Computed values

Task: estimate the r²SCAN result for an O atom (bonded to 4 Zn; 1.84 Å from the defect) at interstitial H (charge +1; as a hydroxyl; nearest metals Zn at 2.4 Å, Zn at 2.4 Å, Zn at 2.5 Å, Zn at 2.5 Å and Zn at 2.7 Å) in amorphous Ga-Zn oxide (Ga:Zn = 1:5) (remark: not checked against measurements; a learned potential made the glass; without the cell's charged background, about 0.2 eV higher per unit of positive charge; with the core hole its sign may differ).
Answer: O 1s binding energy shift in the initial-state approximation, relative to the O mean in the pristine film -0.18 eV and initial-state chemical shift of the O 1s XPS binding energy from the same atom's defect-free value 0.02 eV

Task: estimate the r²SCAN result for defect complex of Ti_Al and H near the interface of amorphous Al2O3 on amorphous InGaZnO4 (1.3 Å into the amorphous Al2O3 from interface 1) (remark: one site in one model; the passivant doesn't stay bonded at the defect; its depth differs with its charge; this method missed its lab check).
Answer: relaxed O-H bond length, charge +2 0.979 Å, harmonic O-H bond-stretching frequency, q = +2 3473 cm⁻¹, anharmonic O-H stretch vibration wavenumber, q = +2 3223 cm⁻¹, harmonic O–²H stretching frequency, charge state +2 2528 cm⁻¹ and anharmonically corrected O-D stretch wavenumber for charge state +2 2396 cm⁻¹

Task: estimate the DD-r2SCAN result for Ta on Hf's site next to Y on Hf's site in HfO2 (Pca21) (in its lowest form at each charge) (remark: the supercell may bias an open shell's anisotropy; not checked against measurements).
Answer: slope of defect formation energy vs. (001) biaxial tensile strain, charge state -1, Fermi level at VBM -107 meV/% and dE_f/dε (uniaxial stress ∥ [100], tensile ε > 0, q = -1, EF = E_VBM) 2 meV/%

Task: estimate the r2SCAN+rVV10 result for a shorted capacitor of tetragonal (P4mm) PbZr0.5Ti0.5O3 (001) between Ni-ended NiAl(001) electrodes (16 cation planes thick, ending in (Zr,Ti)O2 below and PbO above, ordered alloy, CsCl-type NiAl strained to fit the film, abrupt single-domain model, polarized toward the top interface, at the interface that the polarization points away from) (remark: not checked against measurements).
Answer: interlayer spacing between the last cation layer of the film and the first electrode layer 2.22 Å, vertical buckling in the electrode's terminating layer at the interface 0.01 Å, area-normalized Bader charge of the adjacent half-electrode 2.72 e/nm², Bader atomic charge averaged over the film's outermost O atoms -1.22 e and Δz_max of the film's O beyond its outermost cations 0.35 Å